gas-phase diatomic MoCl dissociating to Mo + Cl | CCSD(T)//ωB97X-D3(BJ) (remark: not checked against measurements) | bond dissociation energy at 0 K 3.72 eV
elementary step NH2* + O* → NH* + OH* on Cu(111) | rev-vdW-DF2 (remark: not checked against measurements) | reaction energy (each species adsorbed separately) -0.15 eV
gas-phase reaction GaCl2(O2CH) → GaCl2 + O2CH | ωB97M-V//PBE0-D3(BJ) (remark: not checked against measurements) | bond dissociation enthalpy at 298 K 443.0 kJ/mol | Gibbs energy of reaction at 298 K and 1 bar 387 kJ/mol | Gibbs energy of reaction at 500 K and 1 bar 348 kJ/mol | Gibbs energy of reaction at 700 K and 1 bar 310 kJ/mol
an extra Co atom in organosilicate glass (SiCOH) with one methyl group to each Si, charge +2, mean over cells' lowest sites | DFT-r2SCAN (remark: this method missed its lab check; the glass is a bond-switching model) | distance from Co to its nearest atom 2.01 Å
amorphous oxide of In and Ga in the atomic ratio 1:1, O atom (bonded to 2 In and 1 Ga; 3.76 Å from the defect) at an O vacancy (charge +2; the missing O was bonded to 2 In and 1 Ga; nearest metals In at 2.2 Å, In at 2.4 Å, Ga at 2.8 Å, Ga at 3.1 Å and Ga at 3.4 Å) | DFT-r2SCAN (remark: not checked against measurements; a learned potential made the glass; includes a lasting rearrangement of the glass; without the cell's charged background, about 0.2 eV higher per unit of positive charge; with the core hole its sign may differ) | initial-state O 1s binding-energy shift (relative to its element's mean in the defect-free film) 0.36 eV | initial-state O 1s binding-energy shift (relative to the same atom without the defect) 0.10 eV
amorphous InGaZnO_x (In/Ga/Zn molar ratio 5/1/6), Ga atom (bonded to 4 O; 3.91 Å from the defect) at an O vacancy holding two H (charge 0; as two H on metals; the missing O was bonded to 1 In and 3 Zn; nearest metals Zn at 1.9 Å, Zn at 1.9 Å, In at 2.1 Å, Zn at 2.2 Å and In at 3.6 Å) | DFT-r2SCAN (remark: such values missed their lab check; a learned potential made the glass) | quadrupole coupling C_Q of ⁷¹Ga -20.3 MHz | field-gradient asymmetry η 0.07
splitting of Mo(CO)2(NO)* into co-products Mo(CO)2* and NO* on the (321) face of molybdenum | harmonic transition-state theory on RPBE//rev-vdW-DF2 (remark: the saddle has no imaginary mode on a rigid slab) | log10 of the forward rate constant in s⁻¹ (200 °C) 7.5 | log10 of the forward rate constant in s⁻¹ (300 °C) 8.5 | log10 of the forward rate constant in s⁻¹ (400 °C) 9.1 | log10 of the backward rate constant in s⁻¹ (300 °C, per site at unit coverages) 6.5
a-HfO2 slab with 6.7 surface OH per nm², reaction [C2H3O2]* + Hf(MeCp)2Me(OMe) → Me* + [C2H3O2]Hf(MeCp)2(OMe)* (Hf(MeCp)2Me(OMe) = methoxo(methyl)bis(methylcyclopentadienyl)hafnium) at a full inhibitor layer of acetic acid (bound by AcOH + OH* → C2H3O2* + H2O; 6.7 per nm²), A = 1.19 nm², P = 10 Pa | transition-state theory on optB88-vdW//r2SCAN+rVV10 (remark: not checked against measurements; one patch of a glass that a learned potential made; other bonds change too; with estimated vibrations) | Arrhenius activation energy of the reaction from the adsorbed state (250 °C) 1.98 eV | log10 of the rate constant of the reaction from the adsorbed state in s⁻¹ (250 °C) -8.2 | log10 of the reverse rate constant in s⁻¹ (250 °C) 11.0 | log10 of the forward rate per site in s⁻¹, ignoring the reverse reaction (250 °C) -12.9
rock-salt LaTe (space group Fm-3m, no. 225), geometry optimized at the r²SCAN level | PBEsol + Boltzmann transport with a constant mean free path (remark: not checked against measurements; without dispersion, so weakly bound layers or chains may lie too far apart) | transverse orbital magnetoresistance Δρ/ρ (averaged over three axes, with field times mean free path at 100 T nm) 0.45 % | transverse orbital magnetoresistance Δρ/ρ (averaged over three axes, with field times mean free path at 1000 T nm) 8.7 % | longitudinal orbital magnetoresistance Δρ/ρ (averaged over three axes, with field times mean free path at 100 T nm) 0.28 % | longitudinal orbital magnetoresistance Δρ/ρ (averaged over three axes, with field times mean free path at 1000 T nm) 2.0 %
Al(001)/P4mm-BaTiO3(001)/Al(001) junction in short circuit, 17 cation planes thick, ending in TiO2, fcc Al strained to fit the film, abrupt single-domain model | LDA on r2SCAN+rVV10 geometries (remark: the same calculation in HSE06 missed its lab check; carriers spilled into the film in r2SCAN+rVV10, so barriers and fields reflect a pinned band edge, not the interface) | electron barrier (interface that the polarization points away from) -0.25 eV | electron barrier (interface that the polarization points toward) -0.23 eV | hole barrier (interface that the polarization points away from) 2.01 eV | hole barrier (interface that the polarization points toward) 2.00 eV
a-SiO2 slab with 4.1 surface OH per nm², reaction OH* + HCOOH → O2CH* + H2O, A = 1.45 nm², P = 10 Pa | transition-state theory on ωB97M-V//r2SCAN+rVV10 (remark: not checked against measurements; one patch of a glass that a learned potential made; other bonds change too; the slab has a lower form; with estimated vibrations) | Arrhenius activation energy of desorption of the gaseous product (250 °C) 0.39 eV | log10 of the rate constant of desorption of the gaseous product in s⁻¹ (250 °C) 11.9
surface-bound CH3Cl on (210)-oriented HfSi (silicon termination, axial lengths b < c < a) | optB88-vdW//rev-vdW-DF2 (remark: the same calculation in rev-vdW-DF2 missed its lab check on binding energies) | harmonic free energy of adsorption at 10 Pa (200 °C) 0.28 eV | harmonic free energy of adsorption at 10 Pa (300 °C) 0.50 eV | harmonic free energy of adsorption at 10 Pa (400 °C) 0.71 eV
amorphous InGaZnO_x (In/Ga/Zn molar ratio 5/1/3), O atom (bonded to 2 In, 1 Ga and 1 Zn at 1.87 to 2.43 Å), defect-free quenched configuration #2 | r2SCAN with semicore states (remark: such values missed their lab check; a learned potential made the glass) | quadrupole coupling C_Q of ¹⁷O 1.92 MHz
acetone adsorbed on fluorinated α-Al2O3(0001), with 15.3 bridging F per nm², coverage 0.73 per nm², intact | RPBE-D3//r2SCAN+rVV10 (remark: not checked against measurements) | adsorption energy (negative if bound) -0.30 eV
TiO2(101) (anatase, initially bare) after HF adsorption to a surface coverage of 5.2 per square nanometer, 1.16 nm² slab cell | r2SCAN+rVV10 | mean Bader charge (added F bonded to 1 Ti) -0.64 e | mean F-Ti bond length (added F bonded to 1 Ti) 1.794 Å
amorphous InGaZnO_x (In/Ga/Zn molar ratio 1/2/1), O atom (neighbours Ga at 1.82 Å (which has 5 O), In at 2.11 Å (6 O), In at 2.16 Å (5 O)), sample 1, generated by quenching, no defect introduced, smeared by 1 eV, energy axis anchored to the peak position measured for ZnO | r2SCAN with a full core hole (remark: not checked against measurements; a learned potential made the glass) | peak cross-section of the O K-edge absorption (1st of 3 peaks) 0.90 Mb | peak cross-section of the O K-edge absorption (2nd of 3 peaks) 0.93 Mb | peak cross-section of the O K-edge absorption (3rd of 3 peaks) 0.51 Mb
reaction between NH3 and In(OH)2(OIn(OH)2(H2O))(H2O) in water yielding In(OH)2(NH2)(H2O) and In(OH)3(H2O), 1 molar in pure water, molecules treated as undissociated, explicit solvent omitted | LC-ωPBE-D3(BJ)/SMD//B3LYP-D4 (remark: checked against only a few measurements) | Gibbs energy of reaction at 25 °C -6.9 kJ/mol
B2 AlNi (space group Pm-3m, no. 221), Nb substituting for Ni | RPBE (remark: not checked against measurements) | relaxation volume 12.2 Å³ | slope of the formation energy with tensile biaxial strain in the (001) plane -78 meV/% | slope of the formation energy with tensile strain under uniaxial stress along [100] -24 meV/%
tetragonal Al2Cu (space group I4/mcm, no. 140), free-standing (110) slab, 0.99 nm thick,, atomic layers: 9, termination: Al on both faces, as-cut spacing to next Al layer: 1.35 Å, adsorbate: ordered O on top face, coverage: 4.9 atoms/nm², temperature: 300 K, transport direction: [1-1-1] | PBEsol on rescaled r2SCAN geometries (remark: not checked against measurements) | ballistic conductance per width (Fermi level shifted by -0.2 eV) 7.24 G₀/nm | ballistic conductance per width (Fermi level shifted by -0.1 eV) 7.50 G₀/nm | ballistic conductance per width (Fermi level shifted by +0.1 eV) 7.41 G₀/nm | ballistic conductance per width (Fermi level shifted by +0.2 eV) 6.81 G₀/nm
Co(CH2CHCH2)(CO)2 + H2 → CoH2(CH2CHCH2)(CO)2 (gas phase, oxidative addition) | CCSD(T)//ωB97X-D3(BJ) (remark: the same calculation in ωB97M-V missed its lab check on activation energies; a large T1 diagnostic; its basis overbinds saddles with such heavy atoms, so the barrier is probably too low) | transition-state enthalpy at 298 K (relative to the separated reactants, singlet path, step 2 of 2) 11.6 kJ/mol
gas-phase dissociative ionization e⁻ + Mo(NtBu)2Br → Mo(NtBu)Br + NtBu⁺ (rearranged) + 2 e⁻ | B2GP-PLYP-D3(BJ)//ωB97X-D3(BJ) (remark: not checked against measurements; spin-contaminated) | thermochemical threshold energy at 0 K 10.91 eV
bare CoSi2(111), ending in a Si-Co-Si trilayer, N atom (bonded to N, and to Si and Co of the surface) of intact adsorbed N2O, coverage 0.91 per nm² | RPBE ΔSCF on r2SCAN+rVV10 geometries (remark: not checked against measurements; at best metastable, as a reacted form is lower) | core-level N 1s binding-energy shift (relative to N bonded to N in gaseous N2O, after adding the adsorbate-free surface's work function) -4.70 eV
one Ga atom on free-standing monolayer 1H-MoSe2 with two Se vacancies, one in each face and as close as they can be, where it lands | r2SCAN+rVV10 | Bader charge of Ga 0.36 e | Hirshfeld moment of Ga 0.02 μB | net spin moment 1 μB | shortest Ga-Mo distance 3.09 Å
one Sc atom on free-standing graphene with a divacancy whose 4 rim atoms each carry one H, where it lands | r2SCAN+rVV10 | Bader charge of Sc 1.65 e | Hirshfeld moment of Sc 0.00 μB | net spin moment 0 μB | shortest Sc-H distance 2.12 Å | shortest Sc-C distance 2.24 Å
Σ31 (651)[-111] symmetric tilt grain boundary in bcc Fe | DFT-PBEsol (remark: the same calculation in r2SCAN missed its lab check; may depend on the cell's size) | grain boundary energy 1.625 J/m²
an isolated pair of neutral C and Al atoms, lowest electronic state found, classical scattering by the repulsive part of the potential, by centre-of-mass energy | scalar-relativistic MP2 (remark: not checked against measurements) | momentum-transfer cross section (at 100 eV) 1.75 Å² | momentum-transfer cross section (at 300 eV) 0.865 Å² | momentum-transfer cross section (at 1000 eV) 0.358 Å² | momentum-transfer cross section (at 3000 eV) 0.126 Å²
Si0.5Ge0.5(100)-2×1 capped with one H per dimer atom, etch step (*Ge)2(*SiH)GeF + HF(g) + H2O(g) → (*Ge)(*SiH)GeF2 + *GeH + H2O(g) (HF breaking the Ge-Ge back bond, with H2O as the proton's relay), 1.22 nm² slab cell | r2SCAN+rVV10 (remark: this method missed its lab check on barriers; one random arrangement of the alloy) | activation barrier (from the adsorbed state) 1.57 eV | transition-state energy (relative to the separated reactants) 0.51 eV | reverse barrier (from the adsorbed products) 1.05 eV
diamond cubic Si, substitutional Co impurity, charge 0, spin 1/2, about C3v symmetry, nucleus: Si with 4 Si at 2.36 to 2.38 Å, 5.92 Å from the atom with the most spin, mean of 6 alike | DFT-HSE06 (remark: not fully relaxed; may be spin-contaminated; the isotropic part lacks core polarization) | isotropic ²⁹Si hyperfine coupling a 4.37 MHz | axial ²⁹Si hyperfine coupling b (A∥ = a + 2b) 2.79 MHz
Lu in place of Al at the 180° domain wall on (21-30) in wurtzite AlN, an IDB* with a kink every 2½ cells, whose step moves those kinks, charge 0, one defect per 82 Å² of wall | r2SCAN+rVV10 | shortest bond of Lu (at its best place at the wall) 2.11 Å | Bader charge of Lu (at its best place at the wall) 1.93 e | shortest bond of Lu (in its preferred domain) 2.11 Å | Bader charge of Lu (in its preferred domain) 1.93 e
Σ33 (441)[1-10] symmetric tilt grain boundary in rock-salt MgO | DFT-HSE06 (remark: not checked against measurements) | work of separation 1.77 J/m²
formation of the SiFCl2⁺/F⁻ ion pair in electron collisions with free SiF2Cl2 molecules | CCSD(T)//ωB97X-D3(BJ) (remark: not checked against measurements) | thermochemical threshold energy at 0 K 11.61 eV
the gas-phase reaction RuCp(dmpd) + H2 → Ru(dmpd)H + CpH, dmpd: 2,4-dimethylpentadienyl | r2SCAN-D4//PBE0-D3(BJ) (remark: not checked against measurements) | reaction enthalpy at 298 K 283.7 kJ/mol